## Zr8O3N in C2/m
r²SCAN results
Zr–N nearest-neighbor distance: 2.28 Å
Zr–O nearest-neighbor distance: 2.31 Å

## InSb(P₂O₇)₂ in Pna2₁
r²SCAN results
P–O nearest-neighbor distance: 1.48 Å
Sb–O nearest-neighbor distance: 1.94 Å
In–O nearest-neighbor distance: 2.09 Å

## stannic oxide in Pbcn
r²SCAN results
Sn–O nearest-neighbor distance: 2.03 Å

## TaPd₂ in Immm
r²SCAN results
Ta–Pd nearest-neighbor distance: 2.77 Å